reaction CH₃CH₂I* → C₂H₅* + I* on Ru(0001) precovered with 1.3 hfac per nm², 1.59 nm² cell, hfac: hexafluoroacetylacetonate / optB88-vdW//rev-vdW-DF2 (remark: the same calculation in rev-vdW-DF2 missed its lab check on clean surfaces' barriers; any barrier to entering the layer is left out; further bonds break past the saddle) / TS energy vs. gas-phase reactant: -1.54 eV